Simulation summary

AlZn2AgTe4 in I-42m, #121; r2SCAN; net magnetization 0.00 μB per atom
Ni8LaSrB2 in P6/mmm, #191; LDA; V/N 12.1 Å3/atom
AlCoSi (001) surface in P2_1/m, #11, no spin; r2SCAN; electron work function 3.89 eV
ordered In0.25Ga0.75N in Cm, #8; r²SCAN, with faces that a learned potential relaxed and DFT didn't; 5 nm particle formation energy from slabs optimized with a machine learning potential rather than DFT -0.249 eV atom⁻¹
iron metagermanate clinopyroxene; r²SCAN+U; site magnetic moment (max.) 3.49 Bohr magnetons; magnetization 0.00 T; energy of the lowest non-ferromagnetic order relative to the ferromagnetic state -3 meV per magnetic atom
Nb2NiSi2 in Immm; r2SCAN; theoretical energy gap 0.00 eV
Al9Co8Ti13 (11-20) surface in R3m, #160; r2SCAN; surface energy per unit area 2.31 J m-2
Sn7ScO16 in Immm, #71; r²SCANh; net magnetization 0.00 μB per atom